Rh2Pt7 [P-31m] | PBEsol | density of electronic states g(E) within roughly 0.2 eV on either side of the Fermi level 1.839 states/eV per atom | modulus of rigidity (Hill average) 89.94 GPa | E_VRH 244.5 GPa | C11 413.1 GPa | C12 237.2 GPa | C13 219.8 GPa